First-principles data

Within DFT-PBEsol, K2TaNbO6 (space group #8) (+2% [001] uniaxial strain, lateral dimensions fixed) (remark: doubtful) is found to have a directionally averaged hole effective mass (harmonic mean) of 1.597 m0.

Within GLLB-SC, C9H10N2 (space group #4) is found to have a directionally averaged hole effective mass (harmonic mean) of 3.571 m0.

Within r2SCAN+D3(BJ), Ag2HfCl6 (space group #148) is found to have a directionally averaged hole effective mass (harmonic mean) of 2.256 m0, a polycrystalline shear modulus in the Voigt-Reuss-Hill approximation of 7.80 GPa, a VRH Young's modulus of 21.13 GPa, an elastic stiffness c11 of 34.99 GPa and an elastic stiffness c12 of 22.57 GPa.

Within rVV10, C5H12Cl2N4OZn (space group #2) (external pressure of 1.5 GPa) (remark: doubtful: two programs disagree under rVV10) is found to have a directionally averaged hole effective mass (harmonic mean) of 3.889 m0.

Within DFT-PBEsol, MgSnBr6 (space group #149) is found to have a directionally averaged hole effective mass (harmonic mean) of 0.485 m0, a polycrystalline shear modulus in the Voigt-Reuss-Hill approximation of 15.24 GPa, a VRH Young's modulus of 39.22 GPa, an elastic stiffness c11 of 49.61 GPa and an elastic stiffness c12 of 20.79 GPa.

Zn3CdGa2N2O4 (space group P1) (+1.5% uniaxial strain along [100]) was studied in DFT-PBEsol, where its directionally averaged hole effective mass (harmonic mean) equals 0.378 m0, its elastic strain energy equals 1.655 meV atom⁻¹ and its stress along the uniaxial loading direction (positive for tension) equals 3.012 GPa.

Within DFT-PBEsol, Pb3Cd2S5 (space group I4/mmm) is found to have a directionally averaged hole effective mass (harmonic mean) of 0.214 m0.

Mg2YSbO6 (space group #146) was studied in DFT-r2SCAN (remark: doubtful), where its directionally averaged hole effective mass (harmonic mean) equals 3.756 m0.

Within DFT-r2SCAN, InGa2BAs4 (space group #115) is found to have a directionally averaged hole effective mass (harmonic mean) of 0.113 m0.

K2InBiI6 (space group #146) was studied in DFT-r2SCAN, where its directionally averaged hole effective mass (harmonic mean) equals 0.240 m0.

Within optB88-vdW, AlAsSiS (space group #156) is found to have a directionally averaged hole effective mass (harmonic mean) of 0.541 m0.

Within MS-B86bl, SrAuO2 (space group C2/m) (-1.5% uniaxial strain along [010]) (remark: doubtful) is found to have a directionally averaged hole effective mass (harmonic mean) of 1.513 m0.